| Formula | Space group | Functional | ⟨ε2^inter⟩ (λ = 800–2500 nm) | Spectrally averaged (700–1350 nm) volume-normalised absorption of a small nanosphere in water [μm² per μm³] | Spectrally averaged (400–700 nm) volume-normalised absorption of a small nanosphere in water [μm² per μm³] |
|---|---|---|---|---|---|
| CuAu-type InMg | - | r2SCAN meta-GGA | 16.4 | 3.0 | 5.5 |
| NdNi2Sb2 | I4/mmm | r2SCAN meta-GGA | 26.6 | 6.0 | 18.6 |
| Pd5SZn | #123 | r2SCAN meta-GGA | 46.4 | 2.9 | 16.0 |
| MgNi8Zr3 | #160 | r2SCAN meta-GGA | 59.8 | 3.3 | 13.9 |